Calculated properties

Cd4S2TeSe in I-42m was studied in PET-OMat-S+D3(BJ) (machine-learned potential), where its E_f equals -0.55 eV per atom.
the ordered Sn0.5Ge0.5O2 (010) surface in P21/c (film thickness 7.4 Å) was studied in GGA-PBEsol, where its calculated smallest valence-to-conduction band gap at the same k-point equals 1.154 eV.
The (100) surface of W3Mo2 in C2/m (13.0 Å film) was studied in GGA-PBE, where its surface formation energy equals 3.38 J/m^2.
Within GGA-PBEsol, Pt6STe5 in Cm is found to have an E_f of -0.33 eV per atom.
Within GGA-PBE, the corundum-type indium sulfide (10-11) surface (film thickness 8.2 Å) is found to have a mean NN distance of 2.571 Å, a geometric slab thickness excluding atomic radii of 5.999 Å and a minimum interatomic distance of 2.541 Å.
Substitutional cadmium on the indium site (Cd_In) (4-fold site) in In2NAs in P3m1 (x_Cd = 5.56%) was studied in GGA-PBE, where its length of lattice vector a equals 3.899 Å, its lattice constant c equals 6.717 Å, its mean separation between the doped site and its nearest neighbour (NN) equals 2.194 Å and its volumetric strain based on volume per atom equals -0.733 %.
A neutral vacancy on the tin sublattice (V_Sn) in TiSn3S7Te in R3m (24-atom cell, μi = μi(pure element)) was studied in PET-OMat-S (machine-learned potential), where its defect formation enthalpy ΔHf equals 2.11 eV.
the TiWO5 (100) surface in Pmn21 (film thickness 7.6 Å) was studied in vdW-DF-C09 (remark: doubtful: it includes the strain energy of another functional's geometry), where its surface formation energy equals 0.75 J/m^2.